First-principles data

tetragonal Sc2As (P4/nmm, tetragonal)
functional: hybrid DFT (HSE06)
bulk modulus: 91 GPa

hexagonal Sc3Ru3Ge2Si (P-62m, hexagonal)
functional: DFT (r2SCAN)
resistivity from phonons at 300 K (in the basal plane): 982.0 μΩ cm
resistivity from phonons at 300 K (along c): 29.42 μΩ cm
electron-phonon coupling constant λ: 0.352
electrons' mean free path at 300 K: 3.755 nm

rhombohedral TaO (R-3m, rhombohedral), at a pressure of 16 GPa
functional: MACE-MPA-0 (machine-learned potential)
lowest optical phonon at the zone centre (negative if imaginary): 281.6 cm⁻¹

Ca2Al3GaTe8 (Pm)
functional: PBEsol+D3
remark: doubtful: it includes the strain energy of another functional's geometry
formation energy: -0.71 eV/atom

orthorhombic TiCuB (Cmcm, orthorhombic), biaxial ε_∥ = -2.25%, (001) plane
functional: DFT (r2SCAN)
lowest optical phonon at the zone centre (negative if imaginary): 192.6 cm⁻¹

orthorhombic Ba2AuCuAs2 (Amm2, orthorhombic)
functional: r2SCAN+rVV10
density of states within about 0.4 eV of the Fermi level: 0.144 states/eV per atom

Zn2Sn2As3Sb (C2)
functional: DFT (LDA)
volume: 26.3 Å³/atom

tetragonal Ba3AlO4F (I4/mcm, tetragonal)
functional: optB88-vdW
remark: doubtful: it includes the strain energy of another functional's geometry
formation energy: -3.36 eV/atom

monoclinic CsRbCdMg2O4 (Cm, monoclinic)
functional: DFT-PBEsol
formation energy: -1.76 eV/atom

rhombohedral LaPdCuZn (R3m, rhombohedral)
functional: hybrid DFT (HSE06)
remark: without LO-TO splitting
highest zone-center phonon frequency: 187 cm-1

monoclinic RuBiSe (P21/c, monoclinic)
functional: DFT-PBEsol
formation energy: -0.27 eV/atom

monoclinic Sn2SiGe2 (Cm, monoclinic)
functional: DFT-PBEsol
lowest optical phonon at the zone centre (negative if imaginary): 36.12 cm⁻¹

tetragonal Ca4AsTe2Cl (I4/mmm, tetragonal)
functional: DFT-PBEsol
volume: 28.8 Å³/atom

orthorhombic Hf2SSeTe2 (Imm2, orthorhombic)
functional: hybrid DFT (HSE06)
volume: 28.9 Å³/atom

Nb2V3Fe (R-3m), -3% biaxial strain in the (0001) plane
functional: DFT-PBEsol
lowest optical phonon at the zone centre (negative if imaginary): 168.2 cm⁻¹

LuMoN3 (Cmcm)
functional: DFT (r2SCAN)
mean electron effective mass: 0.84 m_e

MgZn6In (P-6m2)
functional: hybrid DFT (HSE06)
density of states within about 0.2 eV of the Fermi level: 0.283 states/eV per atom

NaCaLaCl6 (P3)
functional: PET-MAD-S 1.6 (machine-learned potential)
elastic constant C44: 24.84 GPa
Poisson's ratio (Hill average): 0.299
longitudinal speed of sound in a polycrystal: 4.569 km/s
transverse speed of sound in a polycrystal: 2.446 km/s
elastic Debye temperature: 282.8 K

rhombohedral AsAt3 (R-3, rhombohedral)
functional: r2SCAN+D3(BJ)
lowest optical phonon at the zone centre (negative if imaginary): 32.61 cm⁻¹

monoclinic Mg3Te2S (Cc, monoclinic), biaxial ε_∥ = +1.5%, (001) plane
functional: DFT-PBEsol
static dielectric constant: 8.1

InS (R-3m), -3% biaxial strain in the (0001) plane, other dimensions held
functional: rev-vdW-DF2
energy relative to the unstrained cell: 15.79 meV/atom
mean in-plane stress, positive in tension: -3.248 GPa

orthorhombic Tl2SCl6 (Immm, orthorhombic)
functional: HLE17
remark: doubtful
mean electron effective mass: 0.77 m_e

rhombohedral La2ZnNiO6 (R-3, rhombohedral), constrained to the La2ZnPtO6 lattice
functional: hybrid DFT (HSE06)
calculated band gap: 2.18 eV

monoclinic CsHBrI (Pm, monoclinic)
functional: PET-MAD-S 1.6 (machine-learned potential)
shear modulus (Hill average): 4.52 GPa
Young's modulus (Hill average): 11.34 GPa
Poisson's ratio (Hill average): 0.255
longitudinal speed of sound in a polycrystal: 2.041 km/s
transverse speed of sound in a polycrystal: 1.170 km/s
elastic Debye temperature: 110.6 K

Ta2Cr (P4/nmm)
functional: DFT-PBEsol
volume: 15.6 Å³/atom

tetragonal NiZn2Si (I-4m2, tetragonal)
functional: vdW-DF-cx
calculated band gap: 0.00 eV

trigonal PtSi4C4Sn (P3m1, trigonal)
functional: hybrid DFT (HSE06)
volume: 12.6 Å³/atom

tetragonal InSn (P4/mmm, tetragonal), uniaxial strain ε = +2% along [100]
functional: optB88-vdW
density of states within about 0.2 eV of the Fermi level: 0.551 states/eV per atom
mean Fermi velocity: 10.54 10⁵ m/s

rhombohedral BaGa (R-3m, rhombohedral), uniaxial strain ε = -3% along [11-20]
functional: DFT (r2SCAN)
remark: without LO-TO splitting
highest zone-center phonon frequency: 225 cm-1

tetragonal RuRhGa2 (P4/mmm, tetragonal)
functional: hybrid DFT (HSE06)
bulk modulus: 226 GPa

CaAl2O4 (P6322)
functional: DFT (r2SCAN)
mean electron effective mass: 0.46 m_e

tetragonal Sc3IrRuTl (I4/mmm, tetragonal)
functional: PET-OMat-S (machine-learned potential)
bulk modulus: 92 GPa